* clean InP(001)-2×4 with mixed dimers, reaction SiH4(g) → SiH3* + H* (dissociative adsorption; SiH3 goes to the P atom and H to the In atom) at the two atoms of one dimer (bare In and bare P), 2.77 nm² cell: r2SCAN+rVV10 Bader charge of the reacting In atom at the transition state 0.52 e, Bader charge of the reacting P atom at the transition state -0.98 e, Bader charge of the reacting Si atom at the transition state 2.60 e, Bader charge of the reacting H atom at the transition state -0.58 e